DFT results

compound & functional & remark & result \\
\hline
orthorhombic Co$_{2}$Si(101)/orthorhombic Sr$_{2}$Si(001) junction & r2SCAN+rVV10 & this method failed a lab check: work of separation & work of interfacial separation 2.42 J/m2 \\
SiC(110) (F$\bar{4}$3m)/cubic InP(110) junction & r2SCAN+rVV10 & - & work of interfacial separation 2.17 J/m2; shortest interatomic distance across the interface 1.84 Å; interface dipole (ID) -0.314 eV \\
SiC(110) (F$\bar{4}$3m)/rhombohedral LaAlO$_{3}$(11$\bar{2}$0) junction & r2SCAN+rVV10 & - & work of interfacial separation 3.23 J/m2; shortest interatomic distance across the interface 1.68 Å; interface dipole (ID) 1.95 eV \\
P-3m1 ThCu2P2(0001) on R-3m Bi2Te3(0001) & r2SCAN+rVV10 & - & work of interfacial separation 0.577 J/m2; shortest interatomic distance across the interface 2.74 Å; interface dipole (ID) -0.0463 eV \\
zinc-blende AlSb(110)/rhombohedral BiAlO$_{3}$(11$\bar{2}$0) junction & r2SCAN+rVV10 & - & work of interfacial separation 1.40 J/m2; shortest interatomic distance across the interface 1.74 Å; interface dipole (ID) 1.26 eV \\
bcc W(110)/cubic SrPd$_{2}$(110) junction & r2SCAN+rVV10 & - & work of interfacial separation 3.49 J/m2; shortest interatomic distance across the interface 2.49 Å; Φ(W) − Φ(SrPd$_{2}$) 1.09 eV \\
Nb(110) on Sn-ended Ti2SnC(0001) (211 MAX structure) & r2SCAN+rVV10 & - & work of separation (WoS) 3.65 J/m2; min(W$_{sep}$, 2γ_metal) 3.65 J/m2; contact angle 61.9 deg; interfacial separation 2.38 Å \\
rhombohedral Bi(0001)/γ′-Cu$_{3}$Al(100) junction & r2SCAN+rVV10 & - & work of interfacial separation 0.982 J/m2; shortest interatomic distance across the interface 2.82 Å; Φ(Bi) − Φ(Cu$_{3}$Al) -0.944 eV \\
hexagonal Mg(0001)/cubic LaRh$_{2}$(111) junction & r2SCAN+rVV10 & - & work of interfacial separation 1.95 J/m2; shortest interatomic distance across the interface 2.71 Å; Φ(Mg) − Φ(LaRh$_{2}$) 0.800 eV \\
CrB-type TaB(001)/cubic CaO(100) junction & r2SCAN+rVV10 & this method failed a lab check: work of separation & work of interfacial separation 1.44 J/m2 \\
tetragonal MnGa(001)/trigonal Sm$_{2}$O$_{2}$S(0001) junction, coincidence cell 2 & r2SCAN+rVV10 & this method failed a lab check: work of separation & work of interfacial separation 1.18 J/m2 \\
B2 TiTc(100)/tetragonal ScVO$_{4}$(110) junction & r2SCAN+rVV10 & this method failed a lab check: work of separation & work of interfacial separation 2.09 J/m2 \\